Computed values

## amorphous InGaZnO4, O atom (bonded to 1 In, 2 Ga and 1 Zn; 3.75 Å from the defect) at an O vacancy (charge 0; the missing O was bonded to 1 In, 1 Ga and 1 Zn; nearest metals In at 1.4 Å, Ga at 1.6 Å, Zn at 2.3 Å, Zn at 2.8 Å and Zn at 3.0 Å)
r²SCAN results
remark: not checked against measurements; a learned potential made the glass; with the core hole its sign may differ
initial-state contribution to the O 1s binding energy shift from the average over O atoms in the defect-free film: -0.16 eV
initial-state ΔBE(O 1s) vs. the same atom without the defect: 0.10 eV